Simulation summary

Compound & Space group & System & Theory & Remark & Ionization potential [eV] \\
\hline
TlCO2H & - & (001) film, thickness of about 9 Å, with substitution of the outermost O by S & optB88-vdW & - & 5.81 \\
NaLiZnO2 & C2/m, no. 12 & (100) surface plane, 5.3 Å slab & HSE06 hybrid DFT & - & 4.84 \\
In3GaSe3S & Pm, no. 6 & sheet, 1 ML & DFT-LDA & doubtful & 5.96 \\
AgPS & Pnma, no. 62 & (100) surface plane, 11.8 Å slab & MS-B86bl & - & 4.47 \\